At the DFT-r2SCAN level, monoclinic MnTi2Se4 in C2/m, No. 12 shows a stiffness matrix element C44 of 47.5 GPa, a stiffness matrix element C55 of 39.7 GPa, a stiffness matrix element C66 of 29.5 GPa, a stiffness matrix element C15 of -6.3 GPa, a stiffness matrix element C25 of 1.3 GPa and a stiffness matrix element C35 of -2.2 GPa.
According to r²SCAN+rVV10, triclinic C14H20CoCuN4O12 in P-1, No. 2 has a stiffness matrix element C11 of 26.7 GPa, a stiffness matrix element C12 of 21.3 GPa, a stiffness matrix element C13 of 21.3 GPa, a stiffness matrix element C22 of 70.4 GPa, a stiffness matrix element C23 of 11.3 GPa and a stiffness matrix element C33 of 45.5 GPa.
At the DFT-r2SCAN level, tetragonal La4NbN5 in I4, No. 79 shows a stiffness matrix element C16 of 1.6 GPa.
At the DFT-r2SCAN level, monoclinic Fe7Al3 in C2/m, No. 12 shows a stiffness matrix element C46 of 17.2 GPa.